Simulation summary

Calculations on InGa2Al2N5 in I-4m2 with r2SCAN (remark: doubtful) yield a hole conductivity effective mass (directional harmonic mean) of 0.562 m_e.
Calculations on Sc3CoIn2 in P4/mmm with PBEsol yield a magnetization M of 0.1 Bohr magnetons per atom.
Calculations on La2Ir2Ni in Immm (+3% biaxial strain in the (001) plane) with PET-OMat-S (machine-learned potential) yield a ΔE vs. the undeformed cell of 21.98 meV per atom and a mean in-plane stress (negative in compression) of 5.334 GPa.
With vdW-DF-C09, we obtain for CaInLaGa in F-43m a volume of 27 Å^3/atom.
Calculations on AgCs2GaF6 in P-3m1 with PET-MAD-S 1.6 (machine-learned potential) yield a Voigt–Reuss–Hill shear modulus of 11.17 GPa, a VRH Young's modulus of 28.40 GPa, an elastic constant C11 of 36.09 GPa, an elastic constant C12 of 12.55 GPa, an elastic constant C13 of 4.26 GPa and an elastic constant C33 of 78.45 GPa.
With r2SCAN, we obtain for YFeB2O6 in R-3 (remark: not the ground state) a volume of 10 Å^3/atom.
Calculations on ZrSn2S4Se2 in P3m1 (+1.5% uniaxial strain along [11-20]) with DD-RSH-CAM yield a computed band gap Eg of 1.5 eV.
Calculations on Mg2Zn3S2Se3 in R3m with r2SCAN+rVV10 yield a CBM effective mass of 0.18 m_e.
Calculations on YZnNiGe2 in I-4m2 with r2SCAN yield an intrinsic resistivity at 300 K of 18 μΩ-cm.
Calculations on MgAl3 in Pm-3m (on the lattice of MgGa3) with PBEsol yield a N(E) within ~0.2 eV of EF of 0.349 states/eV per atom, a Drude plasma energy ħω_p averaged over directions of 9.623 eV and a product of resistivity and electron mean free path, averaged over directions of 7.105 10⁻¹⁶ Ω m².
With LDA, we obtain for ordered ZnS0.5Se0.5 in P-4m2 (at 4.5 GPa) (remark: without LO-TO splitting) an ω_max(Γ) of 346 cm-1.
Calculations on TiSn3S8 in R-3m with DD-r2SCANH yield a computed band gap Eg of 1.5 eV.
Calculations on Cd2Ge2P3Sb in C2 with PBEsol yield a computed band gap Eg of 0.3 eV.
Calculations on Ti2WNi in P4/mmm with HSE06 yield a heat of formation of -0.2 eV/atom.
With RS-DDH+SOC, we obtain for AgTaCl6 in R-3 (+1.5% biaxial strain in the (0001) plane) a computed band gap Eg of 4.2 eV.
With r2SCAN+rVV10, we obtain for Sn3O4 (tritin tetraoxide) in P2_1/c (+3.6% biaxial strain in the (100) plane) an a-axis lattice constant of 7.969 angstrom, a lattice parameter b of 5.020 angstrom, a c lattice constant of 5.956 angstrom, a mass density of 5.878 g/cm³, a mean nearest-neighbor separation of 2.078 angstrom and a shortest O nearest-neighbour distance of 2.053 angstrom.